First-principles data

With PET-MAD-S 1.6+D3(BJ) (machine-learned potential), we obtain for Au4S4I3Br (space group P1, No. 1) a volume of 28 Å³/atom. With DFT (PBEsol), we obtain for SrLaAg2Ga2 (space group P-3m1, No. 164) a bulk modulus of 48 GPa. With DFT (r2SCAN), we obtain for InGa2N2As (space group Imm2) (+0.75% biaxial strain in the (001) plane) a lowest optical phonon at the zone centre (negative if imaginary) of 72.10 cm⁻¹. With MACE-MPA-0 (machine-learned potential), we obtain for Zn4Hf3SnO12 (space group P-1, No. 2) a volume of 12 Å³/atom.